InTi$_4$MgC$_2$ (#187), neutral Ti on the In site (TiIn), 32 atoms per supercell, pure elements as reference
functional: WC
remark: doubtful: it includes the strain energy of another functional's geometry
E$_f$: 1.3 eV

delafossite copper indium oxide, Na-for-Cu substitution (NaCu), substitution level 1/13
functional: r2SCAN meta-GGA
ΔE$_{sub}$: -1.5 eV

TiO (Pm), N substituting for O (site 1 of 9), 1 in 18
functional: MACE-MPA-0 (machine-learned potential)
ΔE$_{sub}$: 2.1 eV

CuAu$_2$(010) (#62), 8.0 Å thick
functional: WC
remark: doubtful: the k-mesh, or the interpolation on it, may be too coarse
WF: 4.9 eV

Ba2BiSbO6 (C2/m), (010) surface, 9.0 Å film
functional: DFT (PBEsol)
surface energy: 1.0 J/m^2

Ga$_3$Au$_4$La$_2$Sb (#115), Sn-for-Sb substitution (SnSb), substitution level 1/4
functional: DFT (PBEsol)
ΔE$_{sub}$: -0.3 eV

SnIn$_4$Zn$_3$Ba$_2$ (#115), neutral Zn on the In site (ZnIn) (site 2 of 3), 30 atoms per supercell, pure elements as reference
functional: optB88-vdW
remark: doubtful: it includes the strain energy of another functional's geometry
E$_f$: 0.4 eV

MoBaO$_3$ (#194), Sc-for-Mo substitution (ScMo), substitution level 1/8
functional: BEEF-vdW
average DOS within approximately ±0.4 eV of the Fermi level: 0.395 states/eV per atom

IrTi$_2$Si$_2$ (#127)
functional: SevenNet-0 (machine-learned potential)
remark: without LO-TO splitting
highest Γ-point phonon frequency: 408 cm⁻¹

Bi$_2$KSbO$_6$ (#146), neutral vacancy on the Bi sublattice (VBi) (site 1 of 2), 40 atoms per supercell, pure elements as reference
functional: r2SCAN meta-GGA
remark: doubtful
E$_f$: 4.7 eV

HfPdBi (P-62m)
functional: N12
formation energy: -0.3 eV/atom

Ag$_2$Pd$_3$Y$_3$ (#193)
functional: rev-vdW-DF2
average DOS within approximately ±0.4 eV of the Fermi level: 0.615 states/eV per atom

ordered In$_{0.8}$Al$_{0.1}$Ga$_{0.1}$P$_{0.6}$Sb$_{0.4}$ (#5)
functional: r2SCAN+rVV10
CBM effective mass: 0.05 mₑ

Zn$_3$Cu$_2$Ni(10-10) (#164), 3.5 Å thick
functional: HSE06 hybrid DFT
calculated E$_g$: 0.0 eV

Ga$_3$Ni$_2$Ca$_2$(100) (#12), 13.4 Å thick
functional: GAM
calculated E$_g$: 0.0 eV

GaInCa$_3$, (001)-cut slab, thickness ≈ 8 Å, indexed as {110} in the underlying tetragonal cell, Y substituted for the outermost Ca
functional: DFT (PBEsol)
calculated E$_g$: 0.0 eV